{"formula": "gaseous La(SiMe3)Cl2", "case": "name: dichloro(trimethylsilyl)lanthanum", "xc": "B2GP-PLYP-D3(BJ)//ωB97X-D3(BJ)", "remark": "not checked against measurements", "vertical IE [eV]": 7.60, "adiabatic ionization energy (AIE) [eV]": 6.84, "EA (vertical) [eV]": 0.76, "adiabatic EA (anion rearranges during geometry optimization) [eV]": 1.20, "anion VDE (rearranged anion structure) [eV]": 1.50}
{"formula": "(10-10) surface of α (corundum, R-3c) Ga2O3", "case": "Δμ(H2O) = -1.0 eV vs. the isolated molecule at 0 K, lowest surface-energy termination found", "xc": "r2SCAN+rVV10", "remark": "not checked against measurements", "surface water coverage [H2O per nm²]": 10.4}
{"formula": "aqueous oxidation of the Ge-Ge bond of GeH3-GeH3 (a cluster model of germanium) by H2SO5", "case": "3 extra explicit H2O, preassociated etchant at 1 mol/L, concerted oxidation", "xc": "PBE0-D3(BJ)/SMD//B3LYP-D4", "remark": "this method missed its lab check", "Gibbs free energy of the reactant complex relative to the separated reactants at 25 °C [kJ/mol]": 29.0, "Gibbs energy of the transition state relative to the separated reactants (2 Ge-O bonds form, Ge-Ge breaks, O-O breaks and 2 H transfers, 25 °C) [kJ/mol]": 123.3, "ΔG of the product complex vs. separated reactants (25 °C) [kJ/mol]": -341.1}
{"formula": "Mo-site Nb in free-standing 2H-MoS2 single layer", "xc": "dielectric-dependent range-separated hybrid r2SCAN", "remark": "a charge is only barely stable; such values missed their lab check", "charge-state transition level (+/0) referenced to the VBM [eV]": 0.13, "charge-state transition level (+/0) under the CBM [eV]": 2.62, "ε(+1/0) vs. vacuum [eV]": -6.53}
{"formula": "hydroxylated α-Al2O3(0001) (15.3 bridging OH/nm²)", "case": "C atom (in a molecule with no bond to the surface; bonded to 3 H and C; one of 2 alike) of intact adsorbed Ru(EtCp)2, areal coverage of 0.73 per square nanometer", "xc": "PBEsol ΔSCF on r2SCAN+rVV10 geometries", "remark": "not checked against measurements", "core-level C 1s binding-energy shift (relative to C bonded to 3 H and C in gaseous Ru(EtCp)2) [eV]": -1.01}
{"formula": "zinc-blende GaAs", "sg": "F-43m", "case": "Si on Ga's site next to a vacancy of As, charge +1, spin 1/2, about Cs symmetry, nucleus: As with 1 Si at 2.39 Å and 3 Ga at 2.49 Å, 2.39 Å from the atom with the most spin", "xc": "hybrid DFT (HSE06)", "remark": "this charge is never the stable one; the isotropic part lacks core polarization; in a test radical the isotropic part was over 25% off the all-electron value", "arsenic-75 hyperfine tensor eigenvalue with the smallest absolute value [MHz]": 13.7, "intermediate-magnitude principal value of the ⁷⁵As hyperfine tensor [MHz]": 19.4, "⁷⁵As hyperfine principal component A_zz (largest in magnitude) [MHz]": 68.7}
{"formula": "amorphous InGaZnO4", "case": "Ga atom (with a share of the trapped electrons; neighbours O at 1.86, 1.91 and 1.95 Å; nearest metal Ga at 2.54 Å; 1.65 Å from the defect) at an O vacancy holding one H (charge -1; as H on metal; the missing O was bonded to 1 In and 2 Ga; nearest metals Ga at 1.7 Å, Ga at 1.8 Å, In at 2.4 Å, Zn at 2.8 Å and Zn at 3.2 Å)", "xc": "r2SCAN ΔSCF", "remark": "not checked against measurements; a learned potential made the glass; metals trap two of the electrons, and in HSE06 such forms are almost never as stable as charge +1; without the cell's charged background, about 0.2 eV higher per unit of positive charge", "Ga 2p chemical shift in binding energy, referenced to the average of all Ga sites in the defect-free film [eV]": -0.70}
{"formula": "nitrided SiO2 on Si(001)", "case": "Si atom (bonded to 1 O at 1.64 Å, 1 N at 1.74 Å and 2 Si at 2.34 to 2.36 Å; bonded to the added O; 1.2 Å into the Si from the interface) at a regular Si-Si bond with added O (charge 0; 1.1 Å into the Si from the interface) in a stack", "xc": "PBEsol ΔSCF on HSE06 geometries", "remark": "atoms' shifts narrowly missed their lab check; one small model of the interface; the frozen core made Si's shifts 12% too large in test molecules", "Si 2p CLS vs. the average BE inside defect-free Si [eV]": 1.29, "silicon 2p chemical shift excluding final-state screening, referred to the average photoemission line inside the Si without the defect [eV]": 0.71, "final-state component of the Si 2p CLS (vs. defect-free Si interior average) [eV]": 0.58}
{"formula": "YF3(010) with one added YF3 unit", "case": "reaction Y* + 3 F* + 2 SiCl4(g) → YFCl2(g) + 2 SiFCl3(g) at the added Y atom (originally bonded to 6 F), 1.66 nm² cell", "xc": "RPBE//r2SCAN+rVV10", "remark": "r2SCAN+rVV10 missed its lab check on which materials etch", "overall ΔE per removed atom [eV]": 1.13}
{"formula": "gaseous GaOBr", "case": "name: bromooxogallium", "xc": "binary-encounter-Bethe (BEB) theory on G0W0 levels//ωB97X-D3(BJ)", "remark": "not checked against measurements", "E(σ_max) for electron-impact ionization [eV]": 76}
{"formula": "amorphous Ga-Zn oxide (Ga:Zn = 1:2)", "case": "Zn atom (bonded to 4 O; 3.43 Å from the defect) at interstitial H (charge -1; as H on metal; nearest metals Zn at 1.6 Å, Zn at 1.7 Å, Zn at 2.0 Å, Zn at 2.7 Å and Zn at 3.4 Å)", "xc": "LAK on r2SCAN geometries", "remark": "such values missed their lab check; a learned potential made the glass; usually not the lowest form at this charge", "zinc-67 quadrupolar coupling C_Q [MHz]": 21.0}
{"formula": "SiH4 adsorbate on Si-terminated NbSi2(10-12) bearing 16.9 Nb atoms nm⁻²", "case": "simulation cell of 1.53 nm² in the surface plane", "xc": "r2SCAN+rVV10//rev-vdW-DF2", "remark": "the same calculation in rev-vdW-DF2 missed its lab check on clean surfaces; the surface itself rearranges; the layer rearranges into a lower form than its reference; an adsorbed state may be short-lived; it may split as it lands; the layer is metastable", "binding energy to the surface (negative if bound) [eV]": -2.56}